First-principles data

Q: What does optB88-vdW//rev-vdW-DF2 give for HCN adsorbed on Pt(111) (remark: the same calculation in rev-vdW-DF2 missed its lab check on binding energies)?
A: The ΔG of adsorption at 200 °C and a pressure of 10 Pa, harmonic adsorbate model is 0.15 eV, the ΔG of adsorption at 300 °C and a pressure of 10 Pa, harmonic adsorbate model is 0.39 eV and the ΔG of adsorption at 400 °C and a pressure of 10 Pa, harmonic adsorbate model is 0.64 eV.

Q: What does RPBE//rev-vdW-DF2 give for the reaction MoO2(acac)2* → MoO2(acac)* + acac* on Mo(110) precovered with 1.1 acac per nm² (1.75 nm² cell, acac: acetylacetonate) (remark: the barrier may be far too high, as the path may not begin at the reactant's lowest pose; the search may have missed a lower arrangement of the layer; the clean surface's value is doubtful)?
A: The transition-state destabilization relative to the clean surface, both energies referenced to the gas (positive = less stable) is 0.60 eV.

Q: What does rev-vdW-DF2 give for a single Pt adatom on monolayer h-BN under 1.5% of biaxial tension (remark: the same calculation in r2SCAN+rVV10 missed its lab check on metal adatoms)?
A: The adatom binding energy relative to the free atom (negative = bound) is -1.903 eV.

Q: What does PBEsol ΔSCF on r2SCAN+rVV10 geometries give for a surface O atom (bonded to O and 3 La; 1.4 Å below the adsorbate-free surface's top heavy atom) beside reacted ClF3 (split into ClF (on La) and 2 × F (on La)) on bare hexagonal La2O3(0001) (coverage 0.83 per nm²) (remark: its lab check passed, but had no case like this; the substrate's O line converged slowly; other products may be lower; a little less sure, as it converged slowly)?
A: The O 1s chemical shift referenced to the substrate's own O 1s line is 2.93 eV.